First-principles data

Crystal; System; Method; Remark; Result
amorphous In-Ga-Zn-O (In:Ga:Zn = 1:2:1); "Ga atom (neighbours O at 1.86, 1.94, 1.97 and 2.14 Å; H at 1.61 Å; nearest metal Ga at 2.94 Å; 1.61 Å from the defect) at an O vacancy holding one H (charge +1; as H on metal; the missing O was bonded to 3 Ga; nearest metals Ga at 1.9 Å, Ga at 2.3 Å, Ga at 2.3 Å, Zn at 2.5 Å and Ga at 3.4 Å)"; HSE06 on r2SCAN geometries; "such values missed their lab check; a learned potential made the glass; the sign means little, as η is near 1"; "NQCC C_Q for Ga-71 -15.1 MHz; ηQ 0.99"
SiMe3(OEt) adsorbed on bare Ru(0001); undissociated, 0.99 molecules/nm²; r2SCAN+rVV10; at best metastable, as a reacted form is lower in r2SCAN+rVV10; "shortest bond from adsorbate O to surface Ru 2.36 Å; largest Si-O bond length change upon adsorption 0.041 Å; largest C-H bond length change upon adsorption 0.027 Å; largest C-O bond length change upon adsorption 0.024 Å"